Crystal	System	Functional	Solute-to-nearest-Cu distance for the N solute [angstrom]	Bader charge of the nitrogen solute [e]	Voronoi polyhedral volume of the N solute atom [Å3]
N solute at the Σ13 (320)/[001] symmetrical tilt grain boundary of fcc Cu	most energetically favourable site, 1 impurity atom per 0.69 nm²	r2SCAN meta-GGA	1.95	-1.22	8.2